Simulation summary

Ir(111) slab with a p(2×2) array of O adatoms in threefold fcc positions (¼ monolayer), surface Ir atom (bonded to O and 9 Ir; 1.2 Å below the surface's top heavy atom; one of 12 alike) / PBEsol ΔSCF on r²SCAN+rVV10 geometries / binding energy of the Ir 4f7/2 photoemission line (zero at the Fermi level, calibrated using one measured line) 60.71 eV / ΔE_B(Ir 4f7/2) relative to the substrate line -0.10 eV